First-principles data

Task: estimate the r2SCAN+rVV10 result for rhombohedral KNi5Sb2 (R-3m) (remark: the magnetic order is undecided).
Answer: magnetic moment 0.11 μ_B/atom

Q: What does r2SCAN+rVV10 give for cubic Yb4Bi3 (I-43d) (remark: the magnetic order is undecided)?
A: The magnetic moment is 0.13 μ_B/atom.

Task: estimate the DFT (PBE) result for monoclinic AgAuP2O6 (Cm).
Answer: magnetic moment 0.00 μ_B/atom

Q: What does r2SCANh give for cubic perovskite strontium stannate?
A: The magnetic moment is 0.00 μ_B/atom.

Q: What does r2SCAN meta-GGA give for hexagonal Li5FeN2 (P6/mmm)?
A: The magnetic moment is 0.00 μ_B/atom.

Q: What does DFT (PBE) give for monoclinic KCu3S2 (C2/m)?
A: The magnetic moment is 0.00 μ_B/atom.

Q: What does HSE06 hybrid DFT give for tetragonal LiYBe2F8 (I-4m2)?
A: The magnetic moment is 0.00 μ_B/atom.

Q: What does HSE06 hybrid DFT give for monoclinic lithium metaphosphate (C2/c)?
A: The magnetic moment is 0.00 μ_B/atom.

Q: What does r2SCAN meta-GGA give for orthorhombic CuFe2CrS5 (Pnma)?
A: The magnetic moment is 0.00 μ_B/atom.

Task: estimate the r2SCAN+rVV10 result for Ti7Ni16Si6 (Fm-3m).
Answer: magnetic moment 0.00 μ_B/atom

Q: What does DFT (PBE) give for tetragonal Lu4Ir7Ge4Si2 (I4/mmm)?
A: The magnetic moment is 0.00 μ_B/atom.

Task: estimate the r2SCAN meta-GGA result for tetragonal Ni2Be2Cd (I4/mmm).
Answer: magnetic moment 0.00 μ_B/atom

Q: What does r2SCAN meta-GGA give for cubic CaMnH3 (Pm-3m)?
A: The magnetic moment is 0.66 μ_B/atom.

Task: estimate the DFT (PBEsol) result for L21 Co2VSn.
Answer: magnetic moment 0.74 μ_B/atom
When it is measured, the saturation moment per atom is 0.302 μB (L2_1 Heusler).

Q: What does r2SCAN meta-GGA give for rhombohedral KAl(CO3)2 (R-3c)?
A: The magnetic moment is 0.00 μ_B/atom.

Q: What does r2SCAN+rVV10 give for trigonal LiCrVF6 (P-31c)?
A: The magnetic moment is 0.67 μ_B/atom.